monoclinic Ag6Au2In (C2/c, No. 15) was studied in r²SCAN, where its EFG V_zz (In) equals -3.94 ×10²¹ V/m², its asymmetry parameter η of the In EFG tensor equals 0.97, its In NQCC (absolute value) equals 73.6 MHz and its maximum indium nuclear quadrupole resonance (NQR) frequency equals 11.3 MHz.
monoclinic NiRhAs4 (P2_1/c, No. 14) was studied in r²SCAN, where its EFG V_zz (Ni) equals -2.60 ×10²¹ V/m², its asymmetry parameter η of the Ni EFG tensor equals 0.11, its Ni NQCC (absolute value) equals 10.2 MHz, its maximum nickel nuclear quadrupole resonance (NQR) frequency equals 5.11 MHz, its EFG V_zz (Rh) equals 0.94 ×10²¹ V/m² and its asymmetry parameter η of the Rh EFG tensor equals 0.30.
Within r²SCAN, orthorhombic La4NiSn8 (Pmm2, No. 25) is found to have an EFG V_zz (Ni) of 1.47 ×10²¹ V/m², an asymmetry parameter η of the Ni EFG tensor of 0.92, a Ni NQCC (absolute value) of 5.78 MHz and a maximum nickel nuclear quadrupole resonance (NQR) frequency of 3.27 MHz.
Within r²SCAN, V2AlB6 (P6/mmm) is found to have an EFG V_zz (V) of 0.63 ×10²¹ V/m², an asymmetry parameter η of the V EFG tensor of 0.00, a V NQCC (absolute value) of 0.788 MHz, a maximum vanadium nuclear quadrupole resonance (NQR) frequency of 0.169 MHz, an EFG V_zz (Al) of 0.39 ×10²¹ V/m² and an asymmetry parameter η of the Al EFG tensor of 0.00.
tetragonal La2Ni3InGe4 (P-4m2, No. 115) was studied in r²SCAN, where its EFG V_zz (La) equals 5.24 ×10²¹ V/m², its asymmetry parameter η of the La EFG tensor equals 0.62, its La NQCC (absolute value) equals 26.1 MHz, its maximum lanthanum nuclear quadrupole resonance (NQR) frequency equals 5.37 MHz, its EFG V_zz (In) equals -5.03 ×10²¹ V/m² and its asymmetry parameter η of the In EFG tensor equals 0.00.
Within r²SCAN, rhombohedral NaBa3RhO6 (R-3c, No. 167) is found to have an EFG V_zz (Na) of -1.78 ×10²¹ V/m², an asymmetry parameter η of the Na EFG tensor of 0.05, a Na NQCC (absolute value) of 4.48 MHz, a maximum sodium nuclear quadrupole resonance (NQR) frequency of 2.24 MHz, an EFG V_zz (Ba) of -14.0 ×10²¹ V/m² and an asymmetry parameter η of the Ba EFG tensor of 0.57.
tetragonal Rb2KTaSe4 (I-42m, No. 121) was studied in r²SCAN+rVV10, where its EFG V_zz (Se) equals 1.51 ×10²¹ V/m² and its asymmetry parameter η of the Se EFG tensor equals 0.23.
Within r²SCAN, orthorhombic Zr2Mn3Fe (Ama2, No. 40) is found to have an EFG V_zz (Zr) of 2.21 ×10²¹ V/m², an asymmetry parameter η of the Zr EFG tensor of 0.64, a Zr NQCC (absolute value) of 9.40 MHz, a maximum zirconium nuclear quadrupole resonance (NQR) frequency of 2.64 MHz, an EFG V_zz (Fe) of -2.67 ×10²¹ V/m² and an asymmetry parameter η of the Fe EFG tensor of 0.22.